Computed values

SrMg2Pt (R3m) was studied in SevenNet-l3i5 (machine-learned potential), where its elastic constant C44 equals 13.26 GPa, its Poisson's ratio (Hill average) equals 0.340, its longitudinal speed of sound in a polycrystal equals 3.441 km/s, its transverse speed of sound in a polycrystal equals 1.693 km/s and its elastic Debye temperature equals 189.8 K.
Within DFT-PBEsol, TaFe$_4$Pd (F$\bar{4}$3m, No. 216) is found to have an elastic constant C44 of 136.4 GPa, a largest spin moment on one atom of 1.679 μB, a Poisson's ratio (Hill average) of 0.278, a longitudinal speed of sound in a polycrystal of 5.806 km/s, a transverse speed of sound in a polycrystal of 3.219 km/s and an elastic Debye temperature of 463.3 K.
Within MACE-MPA-0 (machine-learned potential), LiIrAs2O6 (R3) (remark: doubtful: it relaxed to a cell whose proportions differ from the given one's by over 8%) is found to have an elastic constant C44 of 2.63 GPa, a highest zone-centre vibration of the computed cell of 626.1 cm⁻¹, a Poisson's ratio (Hill average) of 0.306, a longitudinal speed of sound in a polycrystal of 2.857 km/s, a transverse speed of sound in a polycrystal of 1.510 km/s and an elastic Debye temperature of 211.0 K.
Within MACE-MPA-0 (machine-learned potential), BaNiSn$_2$Ge (I4mm, No. 107) is found to have an elastic constant C44 of 29.67 GPa, a Poisson's ratio (Hill average) of 0.285, a longitudinal speed of sound in a polycrystal of 3.799 km/s, a transverse speed of sound in a polycrystal of 2.084 km/s and an elastic Debye temperature of 237.9 K.